Relaxed structures from a DFT study of the reaction N-SiH2(NMe2)* + NH3 → N-SiH2(NH2)* + HNMe2 (co-reactant's ligand exchange; following N-H* + SiH2(NMe2)2 → N-SiH2(NMe2)* + HNMe2; the grafted Si is bonded to one NH of the surface) on β-Si3N4(0001) with 6.0 NH2 and 6.0 NH per nm²

They can include metastable forms, forms that only their symmetry keeps from distorting, and reference structures, such as a clean host or a free molecule. Many lattices were held, and may come from another functional. Learned potentials proposed many of the starting structures, and made any amorphous part.

A slab (2 C, 55 H, 71 N and 46 Si atoms), relaxed in r2SCAN+rVV10 with the first 60 atoms held:
174
Lattice="13.1581 0 0 -6.5791 11.3953 0 0 0 27.5" pbc="T T F"
H 10.907 0.976 6
H 6.859 1.361 6
H 1.971 1.461 6
H 4.328 4.775 6
H 0.28 5.159 6
H 8.55 5.26 6
H -2.251 8.573 6
H 6.859 8.958 6
H 1.971 9.058 6
H 4.546 1.866 6.36
H -0.657 2.727 6.36
H 9.268 3.005 6.359
H -2.033 5.664 6.36
H 5.922 6.525 6.36
H 2.69 6.803 6.359
H 4.546 9.463 6.36
H -0.657 10.323 6.36
H -3.89 10.602 6.359
N 8.772 0 7.197
Si 10.487 0.212 7.197
Si 7.731 1.378 7.197
Si 1.52 2.207 7.197
N -0.203 2.392 7.197
N 4.609 2.426 7.197
N 8.752 2.779 7.197
N 2.193 3.798 7.197
Si 3.908 4.011 7.197
Si 1.152 5.177 7.197
Si 8.099 6.006 7.197
N -1.97 6.225 7.197
N 6.376 6.19 7.197
N 2.173 6.577 7.197
N -4.386 7.597 7.197
Si -2.672 7.809 7.197
Si 7.731 8.975 7.197
Si 1.52 9.804 7.197
N -0.203 9.989 7.197
N 4.609 10.023 7.197
N -4.406 10.375 7.197
N 4.386 0 8.649
N 10.985 1.02 8.649
N 1.97 1.372 8.649
N 6.782 1.406 8.649
Si 5.059 1.591 8.649
Si -1.152 2.42 8.649
Si 9.251 3.586 8.649
N -2.193 3.798 8.649
N 4.406 4.818 8.649
N 0.203 5.205 8.649
N 8.549 5.171 8.649
Si -1.52 5.39 8.649
Si 5.427 6.218 8.649
Si 2.672 7.384 8.649
N 4.386 7.597 8.649
N -2.173 8.617 8.649
N 1.97 8.969 8.649
N 6.782 9.003 8.649
Si 5.059 9.188 8.649
Si -1.152 10.017 8.649
Si -3.908 11.183 8.649
Si 10.492 0.201 10.102
Si 7.738 1.389 10.102
Si 1.505 2.208 10.102
N -0.22 2.392 10.095
N 4.617 2.414 10.094
N 8.76 2.791 10.094
N 2.192 3.799 10.132
Si 3.914 3.998 10.101
Si 1.158 5.189 10.102
Si 8.086 6.007 10.102
N -1.962 6.211 10.095
N 6.361 6.191 10.094
N 2.182 6.59 10.094
N -4.386 7.598 10.132
Si -2.665 7.797 10.102
Si 7.739 8.988 10.101
Si 1.505 9.803 10.103
N -0.219 9.988 10.093
N 4.617 10.01 10.095
N -4.4 10.39 10.094
N 2.193 11.393 10.131
N 4.384 0.003 11.642
N 10.989 1.001 11.556
N 1.949 1.376 11.556
N 6.797 1.42 11.554
Si 5.08 1.588 11.555
Si -1.164 2.407 11.558
Si 9.244 3.6 11.557
N 10.964 3.797 11.648
N 4.411 4.802 11.554
N 0.215 5.222 11.557
N 8.532 5.175 11.555
Si -1.506 5.384 11.556
Si 5.418 6.206 11.555
Si 2.67 7.4 11.553
N 4.388 7.598 11.649
N -2.168 8.601 11.555
N 1.944 8.968 11.561
N 6.796 9.018 11.556
Si 5.077 9.186 11.556
Si -1.167 10.009 11.551
Si -3.913 11.2 11.555
N -0.157 2.421 12.938
N 4.567 2.453 12.935
N 8.745 2.728 12.939
N -2.02 6.249 12.937
N 6.423 6.221 12.937
N 2.194 6.51 12.939
N -0.165 10.032 12.931
N 4.562 10.054 12.937
N -4.403 10.323 12.938
Si 10.472 0.233 13.022
Si 7.716 1.366 13.028
Si 1.537 2.207 13.019
Si 3.9 4.019 13.013
Si 1.145 5.156 13.017
Si 8.117 6.007 13.018
Si -2.681 7.824 13.017
Si 7.726 8.962 13.017
Si 1.525 9.818 13.018
N 8.77 0 13.178
N 2.195 3.796 13.179
N -4.386 7.597 13.183
H 4.168 1.82 13.629
H 9.498 2.686 13.627
H -0.501 3.091 13.627
H -2.439 5.616 13.619
H 2.985 6.401 13.58
H 6.085 6.903 13.617
H 4.2 9.416 13.642
H -3.646 10.278 13.622
H -0.5 10.727 13.601
H 1.825 7.922 14.271
N 10.904 1.139 14.425
N 6.731 1.277 14.428
N 2.102 1.377 14.427
N 4.335 4.935 14.414
N 0.148 5.104 14.427
N 8.675 5.176 14.426
N -2.222 8.723 14.424
N 1.96 8.923 14.429
N 6.724 8.889 14.424
H 5.317 5.142 14.543
H -0.519 5.856 14.545
H -1.234 8.924 14.514
H 1.787 0.426 14.561
H 11.885 1.336 14.573
H 6.078 2.016 14.641
H 8.361 4.224 14.565
H 6.086 9.655 14.593
H 7.15 0.845 15.246
H 10.454 0.819 15.274
H 2.031 1.916 15.281
H 3.911 4.614 15.274
H 0.655 4.926 15.285
H 8.622 5.714 15.281
H -2.606 8.359 15.287
H 7.219 8.629 15.267
Si 2.247 9.367 16.046
H 4.64 7.407 16.164
H 3.555 10.05 16.265
H 0.115 10.278 16.586
N 1.095 10.528 16.618
H 6.061 6.494 16.683
H 2.263 8.089 16.811
C 5.317 7.247 17.008
H 3.057 5.78 17.214
H 5.834 8.19 17.204
H 1.298 10.974 17.503
H 4.462 4.775 17.641
C 3.826 5.617 17.976
N 4.553 6.855 18.178
H 3.325 5.323 18.901
H 5.17 6.766 18.978

A slab (2 C, 55 H, 71 N and 46 Si atoms), relaxed in r2SCAN+rVV10 with the first 60 atoms held:
174
Lattice="13.1581 0 0 -6.5791 11.3953 0 0 0 27.5" pbc="T T F"
H 10.907 0.976 6
H 6.859 1.361 6
H 1.971 1.461 6
H 4.328 4.775 6
H 0.28 5.159 6
H 8.55 5.26 6
H -2.251 8.573 6
H 6.859 8.958 6
H 1.971 9.058 6
H 4.546 1.866 6.36
H -0.657 2.727 6.36
H 9.268 3.005 6.359
H -2.033 5.664 6.36
H 5.922 6.525 6.36
H 2.69 6.803 6.359
H 4.546 9.463 6.36
H -0.657 10.323 6.36
H -3.89 10.602 6.359
N 8.772 0 7.197
Si 10.487 0.212 7.197
Si 7.731 1.378 7.197
Si 1.52 2.207 7.197
N -0.203 2.392 7.197
N 4.609 2.426 7.197
N 8.752 2.779 7.197
N 2.193 3.798 7.197
Si 3.908 4.011 7.197
Si 1.152 5.177 7.197
Si 8.099 6.006 7.197
N -1.97 6.225 7.197
N 6.376 6.19 7.197
N 2.173 6.577 7.197
N -4.386 7.597 7.197
Si -2.672 7.809 7.197
Si 7.731 8.975 7.197
Si 1.52 9.804 7.197
N -0.203 9.989 7.197
N 4.609 10.023 7.197
N -4.406 10.375 7.197
N 4.386 0 8.649
N 10.985 1.02 8.649
N 1.97 1.372 8.649
N 6.782 1.406 8.649
Si 5.059 1.591 8.649
Si -1.152 2.42 8.649
Si 9.251 3.586 8.649
N -2.193 3.798 8.649
N 4.406 4.818 8.649
N 0.203 5.205 8.649
N 8.549 5.171 8.649
Si -1.52 5.39 8.649
Si 5.427 6.218 8.649
Si 2.672 7.384 8.649
N 4.386 7.597 8.649
N -2.173 8.617 8.649
N 1.97 8.969 8.649
N 6.782 9.003 8.649
Si 5.059 9.188 8.649
Si -1.152 10.017 8.649
Si -3.908 11.183 8.649
Si 10.492 0.199 10.101
Si 7.741 1.389 10.1
Si 1.504 2.209 10.101
N -0.22 2.392 10.094
N 4.617 2.415 10.091
N 8.762 2.791 10.093
N 2.192 3.8 10.131
Si 3.913 3.998 10.1
Si 1.159 5.192 10.103
Si 8.085 6.006 10.102
N -1.962 6.21 10.094
N 6.359 6.191 10.097
N 2.183 6.593 10.099
N -4.387 7.597 10.132
Si -2.665 7.796 10.1
Si 7.737 8.987 10.101
Si 1.506 9.801 10.109
N -0.218 9.984 10.09
N 4.617 10.008 10.098
N -4.403 10.389 10.091
N 2.194 11.392 10.128
N 6.799 1.422 11.548
Si 5.083 1.582 11.546
Si -1.167 10.007 11.545
Si -3.907 11.203 11.546
N 4.386 0.001 11.624
N 10.992 0.997 11.555
N 1.948 1.375 11.554
Si -1.165 2.406 11.556
Si 9.243 3.6 11.557
N 10.964 3.796 11.646
N 4.41 4.8 11.557
N 0.217 5.225 11.56
N 8.528 5.175 11.556
Si -1.505 5.383 11.556
Si 5.414 6.206 11.556
Si 2.665 7.405 11.562
N -2.168 8.597 11.552
N 1.94 8.971 11.577
N 6.795 9.018 11.559
Si 5.073 9.186 11.561
N 4.386 7.598 11.656
N -0.157 2.425 12.935
N 4.559 2.436 12.923
N 8.744 2.73 12.938
N -2.023 6.245 12.936
N 6.419 6.216 12.941
N 2.192 6.514 12.948
N -0.176 10.04 12.927
N 4.561 10.05 12.947
N -4.382 10.322 12.927
Si 10.468 0.231 13.021
Si 7.715 1.367 13.024
Si 1.536 2.206 13.017
Si 3.897 4.001 13.005
Si 1.146 5.157 13.022
Si 8.116 6.006 13.021
Si -2.683 7.82 13.012
Si 7.74 8.969 13.008
Si 1.512 9.818 13.044
N 8.768 0.001 13.169
N 2.194 3.795 13.18
N 8.769 7.596 13.179
H 4.174 1.802 13.622
H 9.499 2.676 13.624
H -0.496 3.103 13.619
H -2.444 5.612 13.617
H 2.959 6.451 13.617
H 6.07 6.869 13.64
H -3.618 10.268 13.604
H -0.516 10.73 13.6
H 4.206 9.418 13.663
N 10.907 1.151 14.412
N 6.736 1.271 14.424
N 2.094 1.371 14.425
N 4.384 4.843 14.446
N 0.144 5.095 14.427
N 8.675 5.178 14.428
H 1.824 7.97 14.395
N -2.229 8.726 14.409
N 6.769 8.978 14.449
H 1.795 0.411 14.535
H 11.888 1.359 14.539
H 5.388 4.969 14.527
H -0.526 5.845 14.544
H -1.244 8.951 14.479
N 1.91 8.979 14.493
H 6.156 9.782 14.534
H 8.384 4.218 14.562
H 6.095 2.006 14.672
H 7.161 0.779 15.209
H 10.486 0.812 15.268
H 1.982 1.892 15.286
H 4.027 4.376 15.274
H 0.647 4.919 15.287
H 8.624 5.71 15.286
H -2.589 8.363 15.283
H 7.351 8.899 15.277
H 4.257 6.66 15.498
H 5.267 7.946 15.458
N 4.404 7.596 15.877
Si 2.319 9.522 16.064
H 3.637 10.194 16.194
H -0.424 9.562 16.256
N 1.234 10.801 16.585
H -0.839 11.209 16.744
H 4.559 7.504 16.875
C -0.124 10.389 16.903
H 2.129 8.406 17.029
H 9.316 0.702 17.277
C 8.292 0.409 17.519
H 7.666 1.311 17.47
H -0.22 10.052 17.949
H 8.278 0.059 18.567

A slab (2 C, 55 H, 71 N and 46 Si atoms), relaxed in r2SCAN+rVV10 with the first 60 atoms held:
174
Lattice="13.1581 0 0 -6.5791 11.3953 0 0 0 27.5" pbc="T T F"
H 10.907 0.976 6
H 6.859 1.361 6
H 1.971 1.461 6
H 4.328 4.775 6
H 0.28 5.159 6
H 8.55 5.26 6
H -2.251 8.573 6
H 6.859 8.958 6
H 1.971 9.058 6
H 4.546 1.866 6.36
H -0.657 2.727 6.36
H 9.268 3.005 6.359
H -2.033 5.664 6.36
H 5.922 6.525 6.36
H 2.69 6.803 6.359
H 4.546 9.463 6.36
H -0.657 10.323 6.36
H -3.89 10.602 6.359
N 8.772 0 7.197
Si 10.487 0.212 7.197
Si 7.731 1.378 7.197
Si 1.52 2.207 7.197
N -0.203 2.392 7.197
N 4.609 2.426 7.197
N 8.752 2.779 7.197
N 2.193 3.798 7.197
Si 3.908 4.011 7.197
Si 1.152 5.177 7.197
Si 8.099 6.006 7.197
N -1.97 6.225 7.197
N 6.376 6.19 7.197
N 2.173 6.577 7.197
N -4.386 7.597 7.197
Si -2.672 7.809 7.197
Si 7.731 8.975 7.197
Si 1.52 9.804 7.197
N -0.203 9.989 7.197
N 4.609 10.023 7.197
N -4.406 10.375 7.197
N 4.386 0 8.649
N 10.985 1.02 8.649
N 1.97 1.372 8.649
N 6.782 1.406 8.649
Si 5.059 1.591 8.649
Si -1.152 2.42 8.649
Si 9.251 3.586 8.649
N -2.193 3.798 8.649
N 4.406 4.818 8.649
N 0.203 5.205 8.649
N 8.549 5.171 8.649
Si -1.52 5.39 8.649
Si 5.427 6.218 8.649
Si 2.672 7.384 8.649
N 4.386 7.597 8.649
N -2.173 8.617 8.649
N 1.97 8.969 8.649
N 6.782 9.003 8.649
Si 5.059 9.188 8.649
Si -1.152 10.017 8.649
Si -3.908 11.183 8.649
Si 10.492 0.201 10.1
Si 7.739 1.389 10.102
Si 1.506 2.212 10.099
N -0.219 2.393 10.093
N 4.619 2.413 10.097
N 8.759 2.792 10.095
N 2.194 3.8 10.129
Si 3.914 3.998 10.102
Si 1.159 5.19 10.102
Si 8.085 6.006 10.102
N -1.961 6.212 10.094
N 6.36 6.191 10.094
N 2.182 6.591 10.095
N -4.385 7.596 10.13
Si -2.664 7.797 10.103
Si 7.738 8.984 10.1
Si 1.504 9.802 10.104
N -0.221 9.987 10.096
N 4.617 10.01 10.095
N -4.4 10.388 10.093
N 2.193 11.392 10.131
Si -3.913 11.204 11.546
N 10.99 1.005 11.55
N 1.957 1.381 11.551
N 6.798 1.412 11.556
Si 5.081 1.588 11.558
Si -1.164 2.411 11.554
Si 9.242 3.602 11.559
N 10.963 3.799 11.649
N 4.411 4.802 11.554
N 0.217 5.217 11.555
N 8.53 5.176 11.556
Si -1.504 5.385 11.554
Si 5.417 6.206 11.556
Si 2.668 7.399 11.556
N -2.174 8.6 11.559
N 1.945 8.968 11.562
N 6.795 9.014 11.553
Si 5.076 9.186 11.554
Si -1.168 10.004 11.557
N 4.384 0.002 11.653
N 4.387 7.599 11.652
N -0.153 2.425 12.932
N 4.58 2.458 12.941
N 8.737 2.731 12.941
N 6.421 6.213 12.938
N -2.013 6.256 12.929
N 2.187 6.512 12.94
N -0.164 10.028 12.942
N 4.571 10.062 12.935
N -4.428 10.331 12.926
Si 10.476 0.239 13.016
Si 7.721 1.361 13.027
Si 1.54 2.211 13.012
Si 3.904 4.024 13.019
Si 1.144 5.155 13.02
Si 8.116 6.004 13.022
Si -2.691 7.817 13.026
Si 7.716 8.957 13.018
Si 1.531 9.81 13.024
N 2.2 3.795 13.176
N 8.763 7.599 13.18
N 2.196 11.392 13.178
H 4.204 1.824 13.645
H 9.49 2.691 13.631
H -0.486 3.115 13.608
H -2.391 5.623 13.634
H 2.97 6.418 13.591
H 6.074 6.883 13.624
H 4.209 9.422 13.638
H -0.476 10.751 13.594
H -3.732 10.42 13.658
H 1.824 7.936 14.34
N 6.74 1.247 14.437
N 10.909 1.171 14.403
N 2.081 1.371 14.432
N 4.332 4.936 14.422
N 0.145 5.082 14.421
N 8.677 5.18 14.43
N 1.989 8.937 14.442
N 6.726 8.899 14.432
H 11.889 1.392 14.522
N -2.182 8.559 14.496
H -1.284 9.028 14.47
H 1.651 0.471 14.602
H 8.348 4.239 14.596
H 5.311 5.134 14.577
H -0.485 5.851 14.601
H 6.081 9.657 14.609
H 6.119 1.999 14.693
H -2.849 9.072 15.055
H 7.182 0.79 15.229
H 10.5 0.831 15.264
H 2.034 1.946 15.265
H 3.865 4.658 15.275
H 0.627 4.84 15.278
H 8.691 5.735 15.275
H 7.186 8.588 15.276
H -2.063 6.912 16.04
Si 2.434 9.472 15.997
H 3.699 10.255 16.015
H -2.267 5.304 16.254
H -0.258 9.163 16.348
N -1.883 6.14 16.685
N 1.283 10.545 16.711
H -0.815 10.802 16.739
H 2.648 8.233 16.8
C -0.056 10.04 16.969
H 9.259 0.555 17.401
H -2.42 6.313 17.528
C 8.253 0.197 17.634
H 7.566 1.053 17.561
H -0.184 9.74 18.02
H 1.666 11.257 18.683

A slab (2 C, 55 H, 71 N and 46 Si atoms), relaxed in r2SCAN+rVV10 with the first 60 atoms held:
174
Lattice="13.1581 0 0 -6.5791 11.3953 0 0 0 27.5" pbc="T T F"
H 10.907 0.976 6
H 6.859 1.361 6
H 1.971 1.461 6
H 4.328 4.775 6
H 0.28 5.159 6
H 8.55 5.26 6
H -2.251 8.573 6
H 6.859 8.958 6
H 1.971 9.058 6
H 4.546 1.866 6.36
H -0.657 2.727 6.36
H 9.268 3.005 6.359
H -2.033 5.664 6.36
H 5.922 6.525 6.36
H 2.69 6.803 6.359
H 4.546 9.463 6.36
H -0.657 10.323 6.36
H -3.89 10.602 6.359
N 8.772 0 7.197
Si 10.487 0.212 7.197
Si 7.731 1.378 7.197
Si 1.52 2.207 7.197
N -0.203 2.392 7.197
N 4.609 2.426 7.197
N 8.752 2.779 7.197
N 2.193 3.798 7.197
Si 3.908 4.011 7.197
Si 1.152 5.177 7.197
Si 8.099 6.006 7.197
N -1.97 6.225 7.197
N 6.376 6.19 7.197
N 2.173 6.577 7.197
N -4.386 7.597 7.197
Si -2.672 7.809 7.197
Si 7.731 8.975 7.197
Si 1.52 9.804 7.197
N -0.203 9.989 7.197
N 4.609 10.023 7.197
N -4.406 10.375 7.197
N 4.386 0 8.649
N 10.985 1.02 8.649
N 1.97 1.372 8.649
N 6.782 1.406 8.649
Si 5.059 1.591 8.649
Si -1.152 2.42 8.649
Si 9.251 3.586 8.649
N -2.193 3.798 8.649
N 4.406 4.818 8.649
N 0.203 5.205 8.649
N 8.549 5.171 8.649
Si -1.52 5.39 8.649
Si 5.427 6.218 8.649
Si 2.672 7.384 8.649
N 4.386 7.597 8.649
N -2.173 8.617 8.649
N 1.97 8.969 8.649
N 6.782 9.003 8.649
Si 5.059 9.188 8.649
Si -1.152 10.017 8.649
Si -3.908 11.183 8.649
Si 10.494 0.2 10.102
Si 7.738 1.389 10.102
Si 1.505 2.207 10.102
N -0.219 2.393 10.095
N 4.616 2.413 10.094
N 8.76 2.791 10.094
N 2.193 3.798 10.132
Si 3.914 3.998 10.101
Si 1.159 5.188 10.101
Si 8.086 6.008 10.101
N -1.962 6.212 10.094
N 6.36 6.19 10.094
N 2.182 6.59 10.094
N -4.386 7.598 10.13
Si -2.665 7.798 10.102
Si 7.738 8.988 10.102
Si 1.505 9.803 10.102
N -0.219 9.99 10.093
N 4.617 10.009 10.095
N -4.4 10.39 10.094
N 2.194 11.394 10.132
N 4.382 0.002 11.643
N 10.995 1 11.556
N 1.947 1.375 11.558
N 6.793 1.421 11.554
Si 5.075 1.587 11.555
Si -1.163 2.41 11.557
Si 9.245 3.602 11.555
N -2.194 3.798 11.648
N 4.413 4.8 11.556
N 0.216 5.221 11.556
N 8.534 5.176 11.553
Si -1.506 5.386 11.556
Si 5.42 6.204 11.557
Si 2.671 7.399 11.553
N -2.167 8.6 11.554
N 1.947 8.969 11.56
N 6.795 9.02 11.556
Si 5.076 9.184 11.556
Si -1.167 10.008 11.552
Si -3.914 11.198 11.557
N 4.389 7.596 11.651
N -0.159 2.43 12.942
N 4.567 2.45 12.94
N 8.745 2.729 12.935
N 6.426 6.217 12.938
N -2.014 6.252 12.938
N 2.193 6.513 12.94
N -0.164 10.028 12.931
N 4.551 10.05 12.937
N -4.402 10.321 12.94
Si 10.47 0.232 13.018
Si 7.718 1.366 13.019
Si 1.536 2.209 13.02
Si 3.901 4.02 13.017
Si 1.146 5.158 13.017
Si 8.122 6.007 13.017
Si -2.677 7.825 13.019
Si 7.727 8.957 13.019
Si 1.528 9.817 13.016
N 8.769 0.003 13.168
N 2.195 3.797 13.18
N -4.381 7.596 13.175
H 4.152 1.816 13.624
H 9.5 2.685 13.621
H -0.482 3.134 13.608
H -2.435 5.62 13.621
H 2.982 6.406 13.583
H 6.099 6.91 13.614
H 4.147 9.415 13.623
H -3.636 10.265 13.614
H -0.508 10.701 13.618
H 1.821 7.937 14.274
N 10.901 1.137 14.419
N 6.731 1.282 14.433
N 2.098 1.374 14.425
N 4.333 4.938 14.414
N 0.146 5.101 14.425
N 8.684 5.178 14.425
N -2.241 8.728 14.425
N 1.992 8.936 14.427
N 6.715 8.876 14.412
H 1.803 0.414 14.546
H 11.851 1.454 14.542
H -0.523 5.852 14.537
H 6.029 9.61 14.523
H 6.067 2.026 14.595
H 8.363 4.229 14.564
H 5.31 5.158 14.554
H -1.262 8.934 14.574
H 10.435 0.884 15.28
H 7.229 1.028 15.277
H 2.033 1.905 15.284
H 3.882 4.656 15.275
H 0.661 4.946 15.282
H 8.62 5.718 15.278
H -2.685 8.416 15.279
H 7.191 8.715 15.291
H 4.241 7.813 15.51
Si 1.942 9.406 16.066
H 2.455 10.814 16.145
H 5.919 11.321 16.068
C 4.174 7.878 16.598
H 0.587 9.431 16.692
H 4.407 6.883 17.003
N 2.834 8.275 17.006
H 4.948 8.577 16.951
N 6.303 11.026 16.962
H 0.624 0.091 17.052
H 12.282 0.032 17.677
C 2.671 8.276 18.446
H 1.652 8.571 18.714
H 2.851 7.272 18.853
H 3.37 8.964 18.951

A slab (2 C, 55 H, 71 N and 46 Si atoms), relaxed in r2SCAN+rVV10 with the first 60 atoms held:
174
Lattice="13.1581 0 0 -6.5791 11.3953 0 0 0 27.5" pbc="T T F"
H 10.907 0.976 6
H 6.859 1.361 6
H 1.971 1.461 6
H 4.328 4.775 6
H 0.28 5.159 6
H 8.55 5.26 6
H -2.251 8.573 6
H 6.859 8.958 6
H 1.971 9.058 6
H 4.546 1.866 6.36
H -0.657 2.727 6.36
H 9.268 3.005 6.359
H -2.033 5.664 6.36
H 5.922 6.525 6.36
H 2.69 6.803 6.359
H 4.546 9.463 6.36
H -0.657 10.323 6.36
H -3.89 10.602 6.359
N 8.772 0 7.197
Si 10.487 0.212 7.197
Si 7.731 1.378 7.197
Si 1.52 2.207 7.197
N -0.203 2.392 7.197
N 4.609 2.426 7.197
N 8.752 2.779 7.197
N 2.193 3.798 7.197
Si 3.908 4.011 7.197
Si 1.152 5.177 7.197
Si 8.099 6.006 7.197
N -1.97 6.225 7.197
N 6.376 6.19 7.197
N 2.173 6.577 7.197
N -4.386 7.597 7.197
Si -2.672 7.809 7.197
Si 7.731 8.975 7.197
Si 1.52 9.804 7.197
N -0.203 9.989 7.197
N 4.609 10.023 7.197
N -4.406 10.375 7.197
N 4.386 0 8.649
N 10.985 1.02 8.649
N 1.97 1.372 8.649
N 6.782 1.406 8.649
Si 5.059 1.591 8.649
Si -1.152 2.42 8.649
Si 9.251 3.586 8.649
N -2.193 3.798 8.649
N 4.406 4.818 8.649
N 0.203 5.205 8.649
N 8.549 5.171 8.649
Si -1.52 5.39 8.649
Si 5.427 6.218 8.649
Si 2.672 7.384 8.649
N 4.386 7.597 8.649
N -2.173 8.617 8.649
N 1.97 8.969 8.649
N 6.782 9.003 8.649
Si 5.059 9.188 8.649
Si -1.152 10.017 8.649
Si -3.908 11.183 8.649
Si 10.493 0.201 10.1
Si 7.739 1.389 10.102
Si 1.506 2.209 10.101
N -0.219 2.392 10.094
N 4.619 2.413 10.095
N 8.761 2.791 10.094
N 2.192 3.799 10.124
Si 3.913 3.998 10.1
Si 1.158 5.189 10.101
Si 8.085 6.007 10.102
N -1.963 6.211 10.095
N 6.36 6.192 10.095
N 2.181 6.592 10.095
N -4.386 7.597 10.131
Si -2.665 7.797 10.101
Si 7.739 8.987 10.101
Si 1.505 9.803 10.104
N -0.22 9.988 10.094
N 4.616 10.01 10.095
N -4.399 10.389 10.095
N 2.193 11.393 10.132
N 4.384 0.004 11.647
N 10.99 1.003 11.553
N 1.953 1.377 11.553
N 6.798 1.416 11.555
Si 5.08 1.589 11.558
Si -1.161 2.409 11.556
Si 9.244 3.601 11.557
N 10.964 3.798 11.649
N 4.409 4.803 11.551
N 0.214 5.223 11.555
N 8.531 5.175 11.556
Si -1.506 5.386 11.557
Si 5.416 6.204 11.556
Si 2.667 7.399 11.557
N -2.17 8.601 11.555
N 1.946 8.97 11.564
N 6.794 9.015 11.555
Si 5.076 9.184 11.553
Si -1.168 10.009 11.552
Si -3.914 11.2 11.556
N 4.386 7.598 11.652
N -0.153 2.422 12.935
N 4.583 2.461 12.941
N 8.746 2.728 12.94
N 6.418 6.21 12.939
N -2.018 6.251 12.939
N 2.184 6.52 12.946
N -0.165 10.03 12.934
N 4.565 10.056 12.933
N -4.41 10.325 12.938
Si 10.477 0.235 13.017
Si 7.72 1.365 13.025
Si 1.543 2.212 13.015
Si 3.902 4.024 13.016
Si 1.144 5.156 13.016
Si 8.112 6.004 13.019
Si -2.689 7.822 13.014
Si 7.721 8.961 13.018
Si 1.525 9.817 13.02
N 8.775 -0.001 13.185
N 2.198 3.8 13.155
N 8.766 7.595 13.181
H 4.181 1.83 13.636
H 9.503 2.68 13.624
H -0.485 3.105 13.618
H -2.433 5.617 13.623
H 2.977 6.404 13.583
H 6.07 6.875 13.63
H 4.218 9.416 13.642
H -3.655 10.283 13.624
H -0.499 10.725 13.604
H 1.818 7.937 14.326
N 10.917 1.155 14.409
N 6.741 1.263 14.435
N 2.112 1.397 14.428
N 4.304 4.932 14.428
N 0.163 5.074 14.433
N 8.674 5.176 14.429
N -2.241 8.734 14.411
N 6.719 8.897 14.43
H 11.898 1.37 14.53
N 1.958 8.941 14.451
H -1.259 8.963 14.492
H 1.788 0.453 14.59
H 8.364 4.223 14.562
H 5.276 5.109 14.633
H -0.501 5.822 14.585
H 6.094 9.677 14.584
H 6.098 2.004 14.67
H 7.189 0.828 15.233
H 3.764 4.679 15.248
H 10.499 0.825 15.268
H 2.066 1.961 15.268
H 0.71 4.873 15.265
H 8.603 5.713 15.283
H -2.62 8.388 15.283
H 7.227 8.67 15.276
Si 2.397 9.473 16.003
H 3.711 10.168 16.068
H -0.323 9.348 16.339
N 1.306 10.612 16.706
H -0.772 11.012 16.724
H 2.501 8.225 16.828
H 2.413 6.041 16.851
C -0.064 10.206 16.963
N 2.269 5.061 17.083
H 9.363 0.549 17.372
H 7.706 1.165 17.483
C 8.332 0.268 17.598
H 3.04 4.796 17.689
H 1.435 5.027 17.662
H -0.217 9.921 18.017
H 1.705 11.365 18.658
